First-principles data

Task: estimate the rev-vdW-DF2 result for TaCp(CO)3 adsorbed on Si-terminated TaSi2(10-12) (remark: this method missed its lab check; the surface itself rearranges).
Answer: formation energy (against Ta(s), CH4(g), H2O(g) and H2(g)) 8.76 eV

Task: estimate the rev-vdW-DF2 result for CFCOH* → CFCO* + H* on Ru(0001).
Answer: O-H distance in the transition state (breaking bond) 1.36 Å, magnitude of the transition state's imaginary frequency (rigid slab) 1468 cm-1, net Bader charge on the adsorbate in the transition state -0.81 e and zero-point correction to the forward barrier -0.24 eV

Q: What does RPBE give for Ru on Mo's site in Mo [Im-3m] (remark: the same calculation in PBEsol missed its lab check)?
A: The isotropic principal value of the elastic dipole (positive if it expands the crystal) is -2.7 eV.

Q: What does optB88-vdW//rev-vdW-DF2 give for the elementary step MoO2(NH2)* → MoO(NH2)* + O* on β-Mo2N(001) (Mo/N termination) (remark: the same calculation in rev-vdW-DF2 missed its lab check)?
A: The activation barrier from the adsorbed reactant is 0.99 eV.